Al3AsSb2 (Imm2), -3% biaxial strain in the (001) plane by GGA-PBE (remark: doubtful) → low-frequency dielectric constant 12.9
carobbiite (potassium fluoride) by GGA-PBEsol → low-frequency dielectric constant 6.0 [measured: static permittivity = 5.5 (NaCl type, infrared reflectivity oscillator fit)]
GaF3 (R-3c), on the lattice of AlF3 by GGA-PBE → low-frequency dielectric constant 6.7
Ba2H3NO6 (P-62m) by GGA-PBE → low-frequency dielectric constant 10.4